{"formula": "F-covered Si(110) with one adatom bound to each topmost Si", "case": "etch step (*Si)SiF3 → *SiF + SiF2(g) (SiF2 leaving; once the site has reacted with 2 F2), 1.25 nm² cell", "xc": "HSE06-D3(BJ)//r2SCAN+rVV10 with a ωB97M-V cluster correction", "remark": "not checked against measurements; may include the relief of strain in an etched pit", "reaction energy (to the adsorbed products, before desorption) [eV]": 0.69}
{"formula": "dissociative attachment of a free electron to GaClBr2 (gas phase, products GaBr2⁻ and Cl)", "xc": "B2GP-PLYP-D3(BJ)//ωB97X-D3(BJ)", "remark": "not checked against measurements", "minimum energy thermochemically required for the reaction at 0 K [eV]": 0.94}
{"formula": "Co-substituted m-phase Hf0.5Zr0.5O2 (P21/c) with a Co cation fraction of 9.38% and a compensating O-vacancy fraction of 4.69%", "case": "stress-free, one quasi-random Zr15Hf14Co3O61 cell", "xc": "DFT-HSE06", "remark": "not checked against measurements", "average high-frequency dielectric constant ε_∞": 4.30}
{"formula": "HfF4 in amorphous form", "case": "top Hf atom (originally bonded to 6 F) carrying 2 py (py = pyridine), 1.39 nm² cell", "xc": "r2SCAN+rVV10", "remark": "a state may be metastable; one site of one small amorphous model", "Bader atomic charge of Hf [e]": 2.85, "Q_Bader(ligands, total) [e]": 0.28, "displacement of the Hf atom toward the vacuum [Å]": 0.06, "bond length from the Hf atom to its nearest bonded surface atom [Å]": 2.12, "number of remaining Hf–surface bonds": 4}
{"formula": "bulk solid phase of ZnF2", "sg": "P42/mnm", "case": "etch reaction ZnF2(s) + HCl(g) → ZnFCl(g) + HF(g)", "xc": "ωB97M-V//r2SCAN+rVV10", "remark": "only r2SCAN+rVV10 has a lab check's verdict", "overall reaction energy per atom removed [eV]": 2.04}
{"formula": "Cl⁺ + Ti + 2e⁻ channel in the electron ionization of gas-phase TiCl", "xc": "ωB97M-V//ωB97X-D3(BJ)", "remark": "not checked against measurements; a ground state's spin is unsure", "minimum energy thermochemically required for the reaction at 0 K [eV]": 17.32}
{"formula": "substitutional N on the O site in amorphous Ga-Zn-O (Ga:Zn = 5:1)", "case": "charge -1, as a nitride ion, with N bonded to Ga at 1.79 Å, Ga at 1.85 Å, Ga at 1.86 Å", "xc": "DFT-r2SCAN", "remark": "a learned potential made the glass", "highest harmonic frequency from a partial Hessian of the defect atoms only [1/cm]": 863, "net charge on that N (Bader partitioning) [e]": -1.59}
{"formula": "aqueous cleavage of the Si-N bond of SiH2(NH2)-NHSiH3 (a cluster model of hydrogen-rich nitride or polysilazane) by F⁻", "case": "3 further explicit waters, etchant at 1 mol/L, associative path", "xc": "B3LYP-D4/C-PCM", "remark": "this method missed its lab check; ωB97M-V's Si-N barriers are far below those from measured etch rates", "Gibbs free energy at 25 °C of the upper point relative to the lower point (points taken from the ωB97M-V barrier) [kJ/mol]": 89.6}
{"formula": "OH-terminated amorphous TiO2 (4.1 OH nm⁻²)", "case": "reaction O-H* + HfCl4 → O-HfCl3* + HCl at a full inhibitor layer of trimethoxy(propyl)silane (bound by Si(nPr)(OMe)3 + H* → SiC5H13O2* + CH4O; 2.0 per nm²), 1.46 nm² cell", "xc": "r2SCAN+rVV10", "remark": "not checked against measurements; one patch of a glass that a learned potential made", "net reaction energy with reactants and products at infinite separation [eV]": -0.98}
{"formula": "reaction C2F3Cl(g) + e⁻ → CFCl(g) + CF2⁻(g)", "case": "parent molecule: chlorotrifluoroethylene", "xc": "B2GP-PLYP-D3(BJ)//ωB97X-D3(BJ)", "remark": "not checked against measurements", "minimum energy thermochemically required for the reaction at 0 K [eV]": 3.37}
{"formula": "3C-SiC", "sg": "F-43m", "case": "vacancy of C, 3C polytype, charge +1, spin 1/2, about Cs symmetry, nucleus: Si with 4 C at 1.87 to 1.88 Å, 4.5 Å from the atom with the most spin, mean of 4 alike", "xc": "DFT-HSE06", "integrated spin magnetization in the atom's Voronoi volume [electrons]": 0.004, "integrated s spin density inside the atomic PAW sphere [electrons]": 0.001, "spin-up minus spin-down p occupation in the atom's PAW sphere [electrons]": 0.001}
{"formula": "hydroxylated (-111) surface of monoclinic HfO2 with 2.3 terminal and 2.3 bridging OH groups per nm²", "case": "surface Hf atom (bonded to 6 O; 1.9 Å below the surface's top heavy atom; one of 6 alike)", "xc": "PBEsol ΔSCF on r2SCAN+rVV10 geometries", "remark": "its lab check passed, but had no case like this; less sure for a transition metal in a compound", "ΔBE(Hf 4f7/2) vs. the substrate peak [eV]": 0.20}
{"formula": "bare CoSi2(111), ending in a Si-Co-Si trilayer", "case": "etch step HF(g) → F (on 1 Si) + H (on 1 Co and 1 Si) (HF breaking its H-F bond), 1.10 nm² cell", "xc": "transition-state theory on RPBE//r2SCAN+rVV10", "remark": "not checked against measurements", "log10 of the rate of passing over the activation barrier in s⁻¹ per available site, gas reactant at 1 Torr, 25 °C": -3.1, "log10 of the rate of passing over the activation barrier in s⁻¹ per available site, gas reactant at 1 Torr, 250 °C": -0.4, "log10 of the rate of passing over the activation barrier in s⁻¹ per available site, gas reactant at 1 Torr, 600 °C": 1.1}
{"formula": "bare W(110) surface", "case": "reaction Mo(PhEt)2 → C16H19Mo* + H* (by C-H scission; Mo(PhEt)2 = bis(ethylbenzene)molybdenum) at a full inhibitor layer of (dimethylamino)trimethylsilane (bound by SiMe3(NMe2) → SiC5H14N* + ½ H2; 2.0 per nm²), 1.48 nm² cell", "xc": "r2SCAN+rVV10", "remark": "not checked against measurements; an unconfirmed saddle; other bonds change too; the inhibitors move aside, over an unknown barrier", "activation barrier relative to the adsorbed state [eV]": 1.18}
{"formula": "gaseous Si(OMe)2⁺", "case": "doublet, cation of: dimethoxosilicon", "xc": "ωB97X-D3(BJ)", "charge on the Si atom from Hirshfeld population analysis (HPA) [e]": 0.81, "net charge of each methoxo ligand from Hirshfeld analysis [e]": 0.10, "net Hirshfeld spin population at the Si site": 0.71, "Hirshfeld spin on each OCH3 ligand": 0.14}
{"formula": "quartz (O2Si)", "sg": "P3221", "case": "nitrogen interstitial defect (N_i), charge 0, spin 1/2, about C1 symmetry, nucleus: Si with 3 O at 1.60 Å and 1 N at 1.74 Å, 2.56 Å from the atom with the most spin", "xc": "PBEsol on HSE06 geometries", "remark": "the isotropic part lacks core polarization", "isotropic ²⁹Si hyperfine parameter A_iso [MHz]": 19.0, "anisotropic part b of the silicon-29 hyperfine interaction (where A∥ = a + 2b) [MHz]": 0.84}